LaCuAl3 (space group No. 107) | r2SCAN meta-GGA | one-dimensional r.m.s. amplitude of vibration of lanthanum atoms at 298 K: 0.074 angstrom | one-dimensional r.m.s. amplitude of vibration of copper atoms at 298 K: 0.087 angstrom | one-dimensional r.m.s. amplitude of vibration of aluminum atoms at 298 K: 0.086 angstrom
K2Ca3Si3O10 (space group C2/c) | r2SCAN meta-GGA (remark: without LO-TO splitting) | top zone-centre optical mode: 1078 cm-1
beta1-NiZn (space group No. 123) | r2SCAN meta-GGA | ħω_ph at 50% of cumulative ρ(77 K): 15 meV
CuSc5Se8 (space group No. 216), calculated at 300 K | r2SCAN meta-GGA | force from third-order IFCs as % of that from second-order IFCs at classical thermal displacements: 21 | percentage contribution of four-phonon processes to the scattering of heat-carrying phonons: 8 | percentage contribution of tunneling to thermal conductivity: 6
Pt9Cu3B5 (space group No. 189) | r2SCAN + SOC (remark: The undoped crystal's own electrons and holes change the coefficient by 10 μV/K or more up to 10²¹ per cm³ at 300 K, up to 10²¹ at 600 K and up to 10²¹ at 900 K, and the second set's often at heavier doping and lower temperature too. Those values, of which some even have their sign reversed, hang on the overlap, and on giving electrons and holes the same relaxation time. r2SCAN can close a real gap. HSE06 gives these bands no gap) | Seebeck coefficient Sa of the undoped material at room temperature: -11 uV/K | Seebeck coefficient Sa of the undoped material at 600 K: -22 uV/K | Seebeck coefficient Sa of the undoped material at 900 K: -31 uV/K | Sc (undoped, 300 K): -12 uV/K | Sc (undoped, 600 K): -20 uV/K | Sc (undoped, 900 K): -24 uV/K
MoSeS (space group No. 187), p-type transport | HSE06 + SOC | thermopower at room temperature for a doping level of 1e+18 cm⁻³: 540 uV/K | thermopower at room temperature for a doping level of 1e+19 cm⁻³: 343 uV/K | thermopower at room temperature for a doping level of 1e+20 cm⁻³: 153 uV/K | thermopower at room temperature for a doping level of 1e+21 cm⁻³: 37 uV/K
TiF3 (space group C2/c) | r2SCAN+U and HSE06 | wavenumber of the most intense infrared band: 500 cm-1 | absolute infrared intensity of the most intense band: 556 km/mol | ΣI_IR: 1950 km/mol | frequency of the highest polar LO mode: 703 cm-1
Mg2CoCr3S8 (space group R-3m) | r2SCAN meta-GGA | phonon free energy at 50 K: 48 meV per atom | phonon free energy at 100 K: 47 meV per atom | phonon free energy at 200 K: 37 meV per atom | phonon free energy at 298 K: 17 meV per atom | phonon free energy at 600 K: -82 meV per atom | phonon free energy at 1000 K: -272 meV per atom